Task: estimate the WC result for tetragonal NbScO4 (I41/a, #88) (remark: doubtful: it includes the strain energy of another functional's geometry).
Answer: ΔHf -3.19 eV atom⁻¹

Task: estimate the r2SCAN+D3(BJ)-ATM result for B-V2O5 (C2/c) (+4.5% biaxial strain in the (010) plane).
Answer: E_strained − E_unstrained 33.17 meV atom⁻¹ and mean in-plane stress σ∥ (positive = tensile) 11.01 GPa

Task: estimate the BEEF-vdW result for trigonal Al3InSb3As (P3m1, #156).
Answer: bulk modulus B 46 GPa

Q: What does r²SCAN give for orthorhombic TaBa2RbO5 (Immm, #71) (remark: without LO-TO splitting)?
A: The top zone-centre optical mode is 682 cm^-1.